Simulation summary

At the r²SCAN level, a dilute Si solute in antiperovskite Sc3InN (Pm-3m) (remark: it replaces In) shows a heat of solution ΔH_sol at the solubility limit of 0.42 eV and a ΔV of -7.8 Å³ per solute atom.
According to r²SCAN, a single platinum impurity atom in C15 Co2Ta (Fd-3m) (remark: it replaces Ta) has a heat of solution ΔH_sol at the solubility limit of -0.37 eV and a ΔV of -2.5 Å³ per solute atom.
At the r²SCAN level, a single aluminum impurity atom in S6Sc5 (C2/m) (remark: it replaces Sc) shows a heat of solution ΔH_sol at the solubility limit of 1.02 eV and a ΔV of -3.5 Å³ per solute atom.
According to r²SCAN, a single indium impurity atom in orthorhombic dimolybdenum carbide (remark: it replaces Mo) has a heat of solution ΔH_sol at the solubility limit of 2.56 eV and a ΔV of 4.7 Å³ per solute atom.
At the r²SCAN level, a single silicon impurity atom in BLaNNi (P4/nmm) (remark: it replaces B) shows a heat of solution ΔH_sol at the solubility limit of 0.66 eV and a ΔV of 10.0 Å³ per solute atom.
At the r²SCAN level, a dilute Al solute in V5SiC2 (I4/mcm) (remark: it replaces Si) shows a heat of solution ΔH_sol at the solubility limit of 0.94 eV and a ΔV of 2.9 Å³ per solute atom.
According to r²SCAN, a dilute Ni solute in CoSn3 (Cmce) (remark: it replaces Co) has a heat of solution ΔH_sol at the solubility limit of 0.01 eV, a ΔV of -1.9 Å³ per solute atom and a solute magnetic moment of 0.1 μB.
According to r²SCAN, a single tin impurity atom in epsilon-Al8Fe5 (remark: it replaces Al) has a heat of solution ΔH_sol at the solubility limit of 1.28 eV and a ΔV of 7.9 Å³ per solute atom.